First-principles data

Formula, Space group, System, Functional, Remark, Result
orthorhombic Ag2Al2Cu, "Imm2, no. 44", "Ag_Al⁰ defect (next to 2 Ag, 6 Al and 4 Cu), supercell size: 35 atoms", BEEF-vdW, -, density of states within about 0.4 eV of the Fermi level 0.289 states/eV per atom
tetragonal Au2MgSn, "P4/mmm, no. 123", -, HISS, -, density of states within about 0.4 eV of the Fermi level 0.267 states/eV per atom
hexagonal NW, "P63mc, no. 186", "vanadium on the tungsten site (site 2 of 2), 1 out of 16", DFT (PBEsol), -, density of states within about 0.4 eV of the Fermi level 0.419 states/eV per atom
tetragonal Au3Ba2CaSn4, "P-4m2, no. 115", "Ca_Ba⁰ defect, supercell size: 30 atoms", DFT (r2SCAN), -, density of states within about 0.4 eV of the Fermi level 0.467 states/eV per atom
tetragonal Nb14WZn, "P4/mmm, no. 123", "Zn_Nb⁰ defect (site 2 of 5), supercell size: 32 atoms", DFT (PBEsol), -, density of states within about 0.4 eV of the Fermi level 0.989 states/eV per atom
Pt3Al, I4/mcm, -, HSE03, -, density of states within about 0.4 eV of the Fermi level 0.417 states/eV per atom
MgScIrPt, P4mm, "neutral Ir vacancy, 32-atom cell", SCAN, -, density of states within about 0.4 eV of the Fermi level 0.286 states/eV per atom
tetragonal CoFe4Ga, "P4/mmm, no. 123", "Sn_Ga defect, 1 out of 4", DFT (PBEsol), -, density of states within about 0.4 eV of the Fermi level 0.980 states/eV per atom; spin polarisation near the Fermi level -15.62 %; net spin moment of the cell 40.15 μB; largest spin moment on one atom 2.644 μB
orthorhombic Ag3Au, "Pnma, no. 62", "Hg_Au defect, 1 out of 8", HSE12, -, density of states within about 0.4 eV of the Fermi level 0.216 states/eV per atom
HfW2TiSi4, Pm, "Al substituting for Si (site 1 of 4), 1 in 16", r2SCAN+SOC, -, density of states within about 0.4 eV of the Fermi level 0.464 states/eV per atom
tetragonal Ag2FePd9, "P4/mmm, no. 123", -, DFT (r2SCAN), -, density of states within about 0.4 eV of the Fermi level 0.806 states/eV per atom; spin polarisation near the Fermi level -26.54 %; largest spin moment on one atom 3.607 μB
rhombohedral AlNV2, "R-3m, no. 166", "N_i⁰ defect, supercell size: 28 atoms", DFT (PBEsol), -, density of states within about 0.4 eV of the Fermi level 0.791 states/eV per atom
orthorhombic SiTi, "Cmmm, no. 65", -, DFT (r2SCAN), -, density of states within about 0.4 eV of the Fermi level 0.549 states/eV per atom
cubic AsSe3Y4, "Pm-3m, no. 221", -, DFT (r2SCAN), -, density of states within about 0.4 eV of the Fermi level 0.438 states/eV per atom
LaCuO3, R-3c, "In substituting for Cu, 1 in 8", hybrid DFT (HSE06), "doubtful: the cells may differ in a second way, such as a distortion that only some of them made, so their differences needn't come from the stated change", density of states within about 0.4 eV of the Fermi level 0.120 states/eV per atom
tetragonal GeSiTi4, "P4/mcc, no. 124", -, DFT (r2SCAN), -, density of states within about 0.4 eV of the Fermi level 0.556 states/eV per atom
Ba2Pt6GaGe, R-3m, "K substituting for Ba, 1 in 6", DFT (PBEsol), -, density of states within about 0.4 eV of the Fermi level 0.362 states/eV per atom
hexagonal close-packed Ti, -, "Mg_Ti defect, 1 out of 36", hybrid DFT (HSE06), -, density of states within about 0.4 eV of the Fermi level 0.667 states/eV per atom
CuZn8, I4/mmm, -, DFT (PBEsol), -, density of states within about 0.4 eV of the Fermi level 0.312 states/eV per atom
orthorhombic Ag6MgPd, "Fmmm, no. 69", -, vdW-DF-C09, -, density of states within about 0.4 eV of the Fermi level 0.316 states/eV per atom
TaNbW2, Fm-3m, -, DFT (PBEsol), -, density of states within about 0.4 eV of the Fermi level 0.721 states/eV per atom
tetragonal PdRhY2, "I4/mmm, no. 139", -, r2SCAN+D3(BJ), -, density of states within about 0.4 eV of the Fermi level 0.498 states/eV per atom
MnFe6Pt2Ni, P4mm, "Cr substituting for Fe (next to 8 Fe and 4 Ni), 8.33% Cr", DFT (r2SCAN), doubtful, density of states within about 0.4 eV of the Fermi level 0.766 states/eV per atom; spin polarisation near the Fermi level -26.98 %; net spin moment of the cell 35.25 μB; largest spin moment on one atom 3.079 μB
Hf2Ge, I4/mcm, -, MS-B86bl, -, density of states within about 0.4 eV of the Fermi level 0.430 states/eV per atom